Computed values

PBEsol with spin–orbit coupling gives LaPdTl in P-62m a plasma frequency along the a axis of 2.5 eV and a Drude plasma energy ħω_p in the c direction of 3.5 eV.
r²SCAN gives ζ-Ti4N3 a free-carrier plasma frequency of 3.6 eV, an rms Fermi velocity √⟨v_F²⟩ of 0.34 ×10⁶ m/s, a spin-summed density of states at the Fermi energy of 0.45 per eV per atom, an electron-phonon interaction constant λel-ph of 0.50, a λtr of 0.57 and a phonon energy at which the cumulative transport electron-phonon coupling reaches half its total of 33 meV.
PBEsol with spin–orbit coupling gives TiTa3C4 in Pm-3m a free-carrier plasma frequency of 7.1 eV, an rms Fermi velocity √⟨v_F²⟩ of 0.82 ×10⁶ m/s, a logarithmic average phonon frequency ω_log of 29 meV, a λ-weighted rms phonon frequency √⟨ω²⟩ of 45 meV, a λ⟨(ħω)²⟩ of 1300 meV² and a median phonon energy weighted by α²F(ω)/ω of 21 meV.
GGA-PBEsol predicts that Rh2VGe in I4/mmm has a majority-spin plasma energy of 2.7 eV, a majority-spin density of states at the Fermi level of 0.80 per eV per atom, an e–ph coupling parameter λ_maj of majority-spin electrons of 0.86, a λtr (majority spin) of 1.07, a ħω_p (minority spin) of 2.3 eV and a minority-spin DOS at EF of 0.085 per eV per atom.
PBEsol with spin–orbit coupling predicts that ThRhSn in P-62m has a free-carrier plasma frequency of 2.1 eV, an rms Fermi velocity √⟨v_F²⟩ of 0.39 ×10⁶ m/s, a spin-summed density of states at the Fermi energy of 0.23 per eV per atom, an electron-phonon interaction constant λel-ph of 0.16, a λtr of 0.17 and a phonon energy at which the cumulative transport electron-phonon coupling reaches half its total of 10 meV.
r²SCAN predicts that LaCoSi3 in I4mm has a free-carrier plasma frequency of 3.8 eV, an rms Fermi velocity √⟨v_F²⟩ of 0.50 ×10⁶ m/s, a spin-summed density of states at the Fermi energy of 0.37 per eV per atom, an electron-phonon interaction constant λel-ph of 0.39, a λtr of 0.39 and a phonon energy at which the cumulative transport electron-phonon coupling reaches half its total of 25 meV.
r²SCAN predicts that Sr2Ca2Mg in I4/mmm has a plasma frequency along the a axis of 3.7 eV and a Drude plasma energy ħω_p in the c direction of 3.6 eV.
r²SCAN predicts that ZrNiAl-type ErPdAl has a free-carrier plasma frequency of 4.5 eV, an rms Fermi velocity √⟨v_F²⟩ of 0.50 ×10⁶ m/s, a spin-summed density of states at the Fermi energy of 0.60 per eV per atom, an electron-phonon interaction constant λel-ph of 0.48, a λtr of 0.55 and a phonon energy at which the cumulative transport electron-phonon coupling reaches half its total of 11 meV.
PBEsol with spin–orbit coupling gives Sc2Ir5P2 in P4/mmm a free-carrier plasma frequency of 3.2 eV, an rms Fermi velocity √⟨v_F²⟩ of 0.39 ×10⁶ m/s, a spin-summed density of states at the Fermi energy of 0.36 per eV per atom, an electron-phonon interaction constant λel-ph of 0.24, a λtr of 0.25 and a phonon energy at which the cumulative transport electron-phonon coupling reaches half its total of 16 meV.
r²SCAN gives ScSi in Pnma a free-carrier plasma frequency of 3.7 eV, an rms Fermi velocity √⟨v_F²⟩ of 0.46 ×10⁶ m/s, a logarithmic average phonon frequency ω_log of 28 meV, a λ-weighted rms phonon frequency √⟨ω²⟩ of 32 meV, a λ⟨(ħω)²⟩ of 220 meV² and a median phonon energy weighted by α²F(ω)/ω of 27 meV.
PBEsol with spin–orbit coupling gives Ta2Se in P4/nmm a plasma frequency along the a axis of 2.4 eV and a Drude plasma energy ħω_p in the c direction of 1.9 eV.
GGA-PBEsol predicts that Co2MnSi in P4/mmm has a majority-spin plasma energy of 3.7 eV, a majority-spin density of states at the Fermi level of 0.33 per eV per atom, an e–ph coupling parameter λ_maj of majority-spin electrons of 0.24 and a λtr (majority spin) of 0.26.
r²SCAN predicts that Ti3Mn2Pt in P4/mmm has a free-carrier plasma frequency of 3.3 eV, an rms Fermi velocity √⟨v_F²⟩ of 0.54 ×10⁶ m/s, a spin-summed density of states at the Fermi energy of 0.20 per eV per atom, an electron-phonon interaction constant λel-ph of 0.11, a λtr of 0.11 and a phonon energy at which the cumulative transport electron-phonon coupling reaches half its total of 14 meV.
r²SCAN gives NaCl-type ScBi a free-carrier plasma frequency of 2.5 eV, an rms Fermi velocity √⟨v_F²⟩ of 0.65 ×10⁶ m/s, a logarithmic average phonon frequency ω_log of 15 meV, a λ-weighted rms phonon frequency √⟨ω²⟩ of 19 meV, a λ⟨(ħω)²⟩ of 35 meV² and a median phonon energy weighted by α²F(ω)/ω of 22 meV.
r²SCAN predicts that SrBe13 in Fm-3c has a free-carrier plasma frequency of 2.9 eV, an rms Fermi velocity √⟨v_F²⟩ of 0.57 ×10⁶ m/s, a logarithmic average phonon frequency ω_log of 53 meV, a λ-weighted rms phonon frequency √⟨ω²⟩ of 59 meV, a λ⟨(ħω)²⟩ of 640 meV² and a median phonon energy weighted by α²F(ω)/ω of 59 meV.
r²SCAN predicts that CaPd2Al3 in P6/mmm has a free-carrier plasma frequency of 4.3 eV, an rms Fermi velocity √⟨v_F²⟩ of 0.57 ×10⁶ m/s, a logarithmic average phonon frequency ω_log of 19 meV, a λ-weighted rms phonon frequency √⟨ω²⟩ of 24 meV, a λ⟨(ħω)²⟩ of 200 meV² and a median phonon energy weighted by α²F(ω)/ω of 18 meV.
GGA-PBEsol predicts that Fe8Co in I4/mmm has a majority-spin plasma energy of 5.0 eV, a majority-spin density of states at the Fermi level of 0.61 per eV per atom, an e–ph coupling parameter λ_maj of majority-spin electrons of 0.24, a λtr (majority spin) of 0.26, a ħω_p (minority spin) of 3.4 eV and a minority-spin DOS at EF of 0.28 per eV per atom.
PBEsol with spin–orbit coupling gives LaNiZnSn2 in P4/nmm a plasma frequency along the a axis of 4.5 eV and a Drude plasma energy ħω_p in the c direction of 2.7 eV.
PBEsol with spin–orbit coupling gives Ba2PtIrN2 in Pmmm a plasma frequency along the a axis of 5.5 eV, an ωp (E ∥ b) of 5.1 eV and a Drude plasma energy ħω_p in the c direction of 1.2 eV.
r²SCAN predicts that tetragonal YC2 in I4/mmm has a free-carrier plasma frequency of 7.0 eV, an rms Fermi velocity √⟨v_F²⟩ of 1.02 ×10⁶ m/s, a spin-summed density of states at the Fermi energy of 0.25 per eV per atom, an electron-phonon interaction constant λel-ph of 0.57, a λtr of 0.68 and a phonon energy at which the cumulative transport electron-phonon coupling reaches half its total of 16 meV.
GGA-PBEsol gives RhSe2 in Pnma a free-carrier plasma frequency of 1.6 eV, an rms Fermi velocity √⟨v_F²⟩ of 0.25 ×10⁶ m/s, a logarithmic average phonon frequency ω_log of 14 meV, a λ-weighted rms phonon frequency √⟨ω²⟩ of 19 meV, a λ⟨(ħω)²⟩ of 90 meV² and a median phonon energy weighted by α²F(ω)/ω of 15 meV.
PBEsol with spin–orbit coupling gives Y4ZnTe3 in Cmmm a free-carrier plasma frequency of 2.5 eV, an rms Fermi velocity √⟨v_F²⟩ of 0.42 ×10⁶ m/s, a logarithmic average phonon frequency ω_log of 12 meV, a λ-weighted rms phonon frequency √⟨ω²⟩ of 14 meV, a λ⟨(ħω)²⟩ of 45 meV² and a median phonon energy weighted by α²F(ω)/ω of 13 meV.
PBEsol with spin–orbit coupling predicts that TiTaN in P3m1 has a free-carrier plasma frequency of 3.0 eV, an rms Fermi velocity √⟨v_F²⟩ of 0.41 ×10⁶ m/s, a spin-summed density of states at the Fermi energy of 0.26 per eV per atom, an electron-phonon interaction constant λel-ph of 0.20, a λtr of 0.21 and a phonon energy at which the cumulative transport electron-phonon coupling reaches half its total of 28 meV.
r²SCAN gives Er3Ni6Ga2 in Im-3m a free-carrier plasma frequency of 2.2 eV, an rms Fermi velocity √⟨v_F²⟩ of 0.22 ×10⁶ m/s, a spin-summed density of states at the Fermi energy of 0.59 per eV per atom, an electron-phonon interaction constant λel-ph of 0.44, a λtr of 0.40 and a phonon energy at which the cumulative transport electron-phonon coupling reaches half its total of 15 meV.